Computed values

- MgCu$_2$Br$_4$ (space group I-42m, no. 121): r2SCAN+rVV10 nearest neighbours (Cu–Br) 2.44 Å, nearest neighbours (Mg–Br) 2.51 Å
- C$_2$H$_2$F$_3$NO (space group P2$_1$2$_1$2$_1$, no. 19): r2SCAN+rVV10 nearest neighbours (H–N) 1.03 Å, nearest neighbours (C–H) 1.10 Å, nearest neighbours (C–O) 1.22 Å, nearest neighbours (C–F) 1.34 Å
- GaZnZr$_4$ (space group I422, no. 97): r²SCAN nearest neighbours (Zn–Ga) 2.52 Å, nearest neighbours (Zr–Zn) 2.91 Å
- TcCs$_2$OBr$_5$ (space group I4mm, no. 107): r2SCAN+rVV10 nearest neighbours (Tc–O) 1.65 Å, nearest neighbours (Tc–Br) 2.54 Å, nearest neighbours (Cs–Br) 3.70 Å
- Al$_2$Mg$_2$Te$_2$S$_3$ (space group P-3m1, no. 164): r2SCAN+rVV10 nearest neighbours (Al–S) 2.17 Å, nearest neighbours (Mg–S) 2.60 Å, nearest neighbours (Al–Te) 2.62 Å
- BiAuAg$_{14}$ (space group Amm2, no. 38): r²SCAN nearest neighbours (Ag–Ag) 2.85 Å, nearest neighbours (Ag–Au) 2.93 Å, nearest neighbours (Ag–Bi) 2.94 Å
- U$_2$Tl$_2$Se$_5$ (space group Cmce, no. 64): r2SCAN+rVV10 nearest neighbours (U–Se) 2.83 Å, nearest neighbours (Tl–Se) 3.22 Å
- VFe6Pd12 (space group R-3): r²SCAN nearest neighbours (Fe–Pd) 2.63 Å, nearest neighbours (Pd–Pd) 2.66 Å, nearest neighbours (V–Pd) 2.73 Å
- AlCo$_2$Zr$_2$ (space group P4/mbm, no. 127): r²SCAN nearest neighbours (Co–Co) 2.37 Å, nearest neighbours (Zr–Co) 2.60 Å, nearest neighbours (Co–Al) 2.81 Å
- NiNTe (space group P2$_1$/c, no. 14): r2SCAN+rVV10 nearest neighbours (N–N) 1.10 Å, nearest neighbours (Ni–Te) 2.47 Å
- SnInRh$_3$S$_2$ (space group R-3m, no. 166): r²SCAN nearest neighbours (Rh–S) 2.28 Å, nearest neighbours (Rh–Sn) 2.76 Å, nearest neighbours (Rh–In) 2.85 Å
- SnNi$_6$Mn (space group P-6m2, no. 187): r²SCAN nearest neighbours (Ni–Ni) 2.45 Å, nearest neighbours (Mn–Ni) 2.58 Å, nearest neighbours (Ni–Sn) 2.58 Å